Computed values

| compound | symmetry | theory | result |
|---|---|---|---|
| tetragonal Ba1 Mg1 O2 | No. 129 | r2SCAN | total magnetic moment per atom 0.00 Bohr magnetons per atom |
| tetragonal As1 Cu3 Te4 | No. 121 | HSE06 | calculated bandgap energy 0.00 eV |